First-principles data

[DFT (r2SCAN)] KGdThTe₆ (Imm2): ρ = 6.06 g/cc, energy relative to competing phases = 19 meV atom⁻¹, cohesive energy (E_coh) = 3.95 eV per atom